First-principles data

Task: estimate the r2SCAN-D4//PBE0-D3(BJ) result for the gas-phase reaction Ag(NEtMe) → Ag(NHMe) + C2H4 (remark: not checked against measurements).
Answer: enthalpy of reaction at 298 K 92.8 kJ mol⁻¹

Task: estimate the RPBE//r2SCAN+rVV10 result for the etch step *Pt + *Cl → PtCl(g) (the Pt is an adatom, and takes Cl from the terrace) on Pt(111) + 0.9 Cl nm⁻² (terrace) (1.07 nm² slab cell) (remark: not checked against measurements; its electronic state is in doubt; the saddle may be that of another motion).
Answer: activation energy Ea -0.01 eV and ETS − E_products(ads) 0.57 eV